Calculated properties

Q: What does r2SCAN meta-GGA give for ReTl2F6 (space group P-3m1, #164)?
A: The cell volume per atom is 17 Å3/atom.

Task: estimate the r2SCAN meta-GGA result for Zn5Pt2Sr (space group Immm, #71).
Answer: cell volume per atom 19 Å3/atom

Q: What does r2SCAN meta-GGA give for Sn3Pd2Ce (space group Pbcm, #57)?
A: The cell volume per atom is 23 Å3/atom.

Q: What does r2SCAN meta-GGA give for Ta6NiRu (space group Pm-3)?
A: The cell volume per atom is 17 Å3/atom.